DFT results

PBEsol ΔSCF on r²SCAN geometries predicts that C on the O site adjacent to W on the Hf site (C_O–W_Hf) in monoclinic HfO2 (charge 0, on the O site with 3 Hf at 2.04 to 2.14 Å, atom: C with 1 W at 1.77 Å and 2 Hf at 2.20 to 2.26 Å, part of the defect) (remark: such values missed their lab check) has a ΔEB(C 1s) relative to C_i (q = +4) of -9.79 eV.

r²SCAN ΔSCF on r²SCAN+rVV10 geometries gives a C atom (in a molecule with no bond to the surface; bonded to 3 H and Si; one of 3 alike) of intact adsorbed SiMe3(NEt2) on SiO2 (amorphous, 4.1 surface OH per nm²) (surface coverage 0.69 nm⁻²) (remark: not checked against measurements; one small patch, and a learned potential made the glass; the surface is metastable, as it has a lower form; at best metastable, as a reacted form is lower) a core-level C 1s binding-energy shift (relative to C bonded to 3 H and Si in gaseous SiMe3(NEt2)) of -0.01 eV and an initial-state part of the C 1s shift (relative to C bonded to 3 H and Si in gaseous SiMe3(NEt2)) of 0.66 eV.